Simulation summary

With r²SCAN+rVV10, we obtain for P42/nmc HfO2(001) on C2/c Y2GeO5(110) an interfacial work of separation of 1.48 J m-2, a minimum distance across the interface d_min of 1.83 Å and an interface dipole Δ of 0.301 eV.